1. Ti₅TcO₁₂ (P4̄2₁m): r2SCAN mean atomic volume 11 Å³ per atom
2. NiZn₁₀Si₉P₂₀ (I4̄), V_Zn⁰: r2SCAN change in net spin moment caused by a single vacancy -2.14 Bohr magnetons
3. AlSi₃C₃N (P3m1): r2SCAN ΔH_f -0.6 eV/atom
4. AcTaO₄(0 1 0) (Cmc2₁): r2SCAN surface energy γ 0.7 J m-2